L12 LaSn3 (space group Pm-3m) / DFT (PBE) (remark: doubtful) / D(E) averaged from about 0.4 eV below to about 0.4 eV above EF: 0.564 states/eV per atom
monoclinic ZrMoW2Te8 (space group Pm) / PET-OMat-S (machine-learned potential) (remark: doubtful: it includes the strain energy of another functional's geometry) / ZrMo3Te8–ZrW3Te8 mixing energy (Pm endmembers as reference): 0.774 meV/atom
tetragonal NiPtCo2Al8 (space group P422) / DFT-LDA (remark: doubtful: it includes the strain energy of another functional's geometry) / PtCoAl4–NiCoAl4 mixing energy (I422 endmembers as reference): -1.783 meV/atom
Pb2Sn4S3Se3 (space group Pm), Sb substituting for Sn (site 2 of 4), 25% Sb / DFT (PBEsol) / calculated HOMO-LUMO gap: 0.000 eV
orthorhombic Mg3NiC4(010) slab (space group Immm), thickness t = 10.8 Å / r2SCAN meta-GGA / vacuum work function: 3.78 eV
cubic Hf4CN3 (space group Pm-3m), neutral Hf-site vacancy (next to 6 N), 32-atom host supercell, chemical potentials taken from the elemental phases / DFT (PBE) (remark: doubtful) / energy of formation: 2.40 eV
rhombohedral PbSnTe3(11-20) slab (space group R3m), thickness t = 6.5 Å / DFT (PBE) / surface energy: 0.22 J m⁻²
RbBSe3 (space group P21/c), (001) surface, 8.9 Å film / r2SCAN meta-GGA / surface energy: 0.25 J m⁻²
trigonal IrAl (space group P3m1), Al-site Si (site 2 of 4), (0001)-oriented, in-plane biaxial strain of -3%, 1 of 16 sites doped / DFT (PBEsol) (remark: doubtful: it includes the strain energy of another functional's geometry) / substitution energy: 0.43 eV
rhombohedral ordered PbS0.6Se0.2Te0.2(11-20) slab (space group R3m), thickness t = 4.3 Å / DFT (PBE) / calculated band gap: 1.55 eV
InSbSe3, atomically thin sheet / DFT (PBEsol) (remark: doubtful) / ionization energy: 5.30 eV
tetragonal W2AlSi3 (space group P4mm), Si-site Ge (next to 4 Al, 1 Si and 5 W), substitution level 1/12 / PET-MAD-S 1.6 (machine-learned potential) / substitution energy: 0.63 eV